First-principles data

V₄NiGaC₂ (P6̄m2) / DFT (r2SCAN) / shear modulus 114 GPa / E-modulus 290 GPa / Poisson ratio (ν) 0.27 / mass per unit volume 6.57 g/cm³ / bulk modulus of elasticity 209 GPa / universal anisotropy index (5G_V/G_R + K_V/K_R − 6) 0.02